At the HISS+SOC level, GaAl₃P₃Bi in R3m shows a calculated minimum vertical band gap of 0.755 eV, an orientationally averaged effective hole mass (harmonic average) of 0.229 mₑ, a Voigt–Reuss–Hill shear modulus of 47.47 GPa, a Young's modulus (Voigt–Reuss–Hill average) of 119.0 GPa, a C11 of 150.7 GPa and a C12 of 48.47 GPa. According to vdW-DF-cx, IrNi₅ in P6̄2m (at 16 GPa) has an average DOS within approximately ±0.2 eV of the Fermi level of 1.735 states/eV per atom, a degree of spin polarisation around EF of -35.46 % and a largest local magnetic moment (spin contribution) of 0.594 μ_B. According to DFT (PBEsol), Ca2MgMoO6 in C2/m has a mean atomic volume of 11.5 Å^3/atom. At the SevenNet-0 (machine-learned potential) level, cobalt distannide (CoSn₂) in I4/mcm (+2% uniaxial strain along [100]) shows an energy relative to the unstrained structure of 1.232 meV/atom and a uniaxial normal stress (compression negative) of 1.012 GPa. According to HSE06+D3, CdClI in P1̄ (Cm order with 58% unlike pairs) has a mean atomic volume of 32.7 Å^3/atom. At the MACE-MPA-0 (machine-learned potential) level, Ir₄Co₅Ni in P6̄m2 shows a C44 of 94.46 GPa, a Poisson's ratio (Voigt–Reuss–Hill average) of 0.297, an isotropic aggregate VP of 5.413 km/s, a transverse sound velocity vt of the polycrystalline aggregate of 2.909 km/s and a ΘD (elastic) of 414.3 K. According to HSE12s, BaSn in P63/mmc (remark: doubtful) has an average DOS within approximately ±0.2 eV of the Fermi level of 0.793 states/eV per atom and a Fermi velocity averaged over the Fermi surface of 6.000 10⁵ m/s. According to HISS, Fe₃GaC₂ in P6₃/mmc has an average DOS within approximately ±0.4 eV of the Fermi level of 0.248 states/eV per atom, a degree of spin polarisation around EF of 12.52 % and a largest local magnetic moment (spin contribution) of 2.487 μ_B. According to r2SCAN meta-GGA, MnAu₄Mg₃ in I4/mmm (+0.75% biaxial strain in the (001) plane) has a net magnetic moment μ of 0.54 μB/atom. According to HSE06 hybrid DFT, PtAg2Sn4 in C2/m has a mean atomic volume of 22.5 Å^3/atom. At the MACE-MPA-0 (machine-learned potential) level, WMo₂CrC₄ in Imm2 (Imm2 order with 67% unlike pairs) shows a heat of formation of -0.04 eV/atom. At the SOGGA11 level, HfTi2Zn3 in P4/mmm shows a mean atomic volume of 17.2 Å^3/atom. At the r2SCAN meta-GGA level, NaCaHfNbO₆ in F4̄3m shows a heat of formation of -3.19 eV/atom. At the DFT (PBEsol) level, Ba₂SnAsBi in Cmc2₁ shows a mean atomic volume of 36.3 Å^3/atom. According to r2SCAN-L, BaInO₃ in Pm3̄m has an average DOS within approximately ±0.2 eV of the Fermi level of 1.058 states/eV per atom. According to HSE06 hybrid DFT, HfTiPt₉In in I4/mmm (at 8 GPa) has an average DOS within approximately ±0.4 eV of the Fermi level of 0.301 states/eV per atom. At the EAM (force field) level, CoPt₆Al in P4/mmm shows a bulk modulus B0 of 260 GPa. At the DFT (PBEsol) level, Pt3RuNi4 in Pmm2 shows an average DOS within approximately ±0.2 eV of the Fermi level of 1.582 states/eV per atom, a degree of spin polarisation around EF of -40.26 %, a Voigt–Reuss–Hill shear modulus of 98.92 GPa, a Young's modulus (Voigt–Reuss–Hill average) of 263.3 GPa, a largest local magnetic moment (spin contribution) of 0.644 μ_B and a Poisson's ratio (Voigt–Reuss–Hill average) of 0.331. According to DFT (PBEsol), CoPtNi₃Al₃ in Amm2 (+0.5% biaxial strain in the (010) plane) has an average DOS within approximately ±0.2 eV of the Fermi level of 0.637 states/eV per atom, an energy relative to the unstrained structure of 0.677 meV/atom and a mean in-plane normal stress in the tension-positive convention of 1.814 GPa. According to PBEsol+DMFT, MnGa₄ in Im3̄m (+1.5% shear strain between [110] and [001]) (remark: not the ground state) has a maximum dynamically screened moment of a d shell in the paramagnetic state of 0.682 μ_B, a max. d-shell μ_inst of 2.004 μ_B and a m*/m_band of 1.706. At the r2SCAN meta-GGA level, Ni₂Al in I4/mmm shows a mean atomic volume of 11.3 Å^3/atom. According to HISS, C₄H₅NO₄S in P1̄ (+1% biaxial strain in the (100) plane) has a calculated minimum vertical band gap of 5.471 eV. At the DFT (PBEsol) level, MgTiAg4 in Cmmm shows an average DOS within approximately ±0.2 eV of the Fermi level of 0.480 states/eV per atom. At the HSE06 hybrid DFT level, W₂Co₂NiRh in C2 (+1.6% biaxial strain in the (001) plane, other dimensions held) shows an average DOS within approximately ±0.2 eV of the Fermi level of 0.550 states/eV per atom, an energy relative to the unstrained structure of 13.32 meV/atom and a mean in-plane normal stress in the tension-positive convention of 10.13 GPa.